Ca2Cu2ZnO2S2 (I4/mmm), +3% biaxial strain in the (100) plane, other dimensions held by DFT-r2SCAN → hole mass (harmonic mean over directions) 0.721 m_e, energy relative to the unstrained cell 15.19 meV/atom, mean in-plane stress, positive in tension 5.368 GPa
C2H2N6O4 (P21/c), at 4 GPa by PBEsol+D3(BJ) (remark: doubtful) → hole mass (harmonic mean over directions) 5.542 m_e
Ag2InGaO4 (P-31m) by DFT-PBEsol (remark: doubtful) → hole mass (harmonic mean over directions) 2.068 m_e
C10H8As3O6Ta (C2) by r2SCAN+D3(BJ) (remark: doubtful) → hole mass (harmonic mean over directions) 5.927 m_e
CO2 phase I by DFT (LDA) (remark: doubtful) → hole mass (harmonic mean over directions) 5.259 m_e
Y2Ga4AlInN8 (Amm2) by LAK (remark: doubtful) → hole mass (harmonic mean over directions) 2.341 m_e
BaZrSnO5 (C2/c) by DFT-r2SCAN (remark: doubtful) → hole mass (harmonic mean over directions) 0.839 m_e
alpha-O (C2/m), -1.5% biaxial strain in the (100) plane by DFT (LDA) (remark: doubtful) → hole mass (harmonic mean over directions) 4.447 m_e
Li2O (Pnma), +3% biaxial strain in the (100) plane, other dimensions held by GLLB-SC → hole mass (harmonic mean over directions) 2.332 m_e
YBiO4 (I41/amd) by DFT-HSE06 (remark: doubtful) → hole mass (harmonic mean over directions) 0.927 m_e
Zn2MoO4 (C2/c), +2.4% uniaxial strain along [010], other dimensions held by WC → hole mass (harmonic mean over directions) 0.336 m_e
Na2TlInI4 (Imma) by DFT-PBEsol → hole mass (harmonic mean over directions) 1.258 m_e
Sr2Ta2O7 (Cmc21), +1.5% uniaxial strain along [010] by TASK (remark: doubtful) → hole mass (harmonic mean over directions) 1.903 m_e
Ba2PbTiO6 (Fm-3m), +3% biaxial strain in the (001) plane by DFT-PBEsol (remark: doubtful) → hole mass (harmonic mean over directions) 1.211 m_e
BaBi2O4 (R-3m) by DFT (LDA) → hole mass (harmonic mean over directions) 1.335 m_e
C4HN5 (P21/c), +1% uniaxial strain along [100] by rVV10 → hole mass (harmonic mean over directions) 5.606 m_e